r2SCAN+rVV10 run on adsorbate-free Mo(110), band of the wag of CH2 bonded to C and Ru (the lower in wavenumber of 2 such; one mode per cell) at the reacting site after the step Ru(dmbd)(CO)3 → Ru(dmbd)(CO)2* + CO* (dmbd = 2,3-dimethylbutadiene), in-plane cell area of 1.1 nm² (remark: such values missed their lab check in r2SCAN+rVV10; the product may have lower forms) finished: harmonic wavenumber = 890 cm-1, harmonic wavenumber with D in place of H = 693 cm-1